Calculated properties

Crystal	System	Method	Remark	Site-averaged calcium effective coordination number	Average nearest-neighbor bond length of Ca [angstrom]	Average Bader effective charge of Ca [e]	Distance from the O vacancy to the nearest Ca atom [angstrom]	Mean bond-vector change far from the dopant atoms [angstrom]
unsupported (101) nanosheet comprising 6 cationic layers of t-ZrO2 (P42/nmc)	hkl for a 3.6 × 3.6 × 5.2 Å cell, adsorbate-free, 1 Zr → Ca substitution + 1 O vacancy per 45 Å² cell, Ca in cation layer 2 (surface = 1)	r²SCAN+rVV10	not checked against measurements	7.7	2.387	1.60	4.05	0.02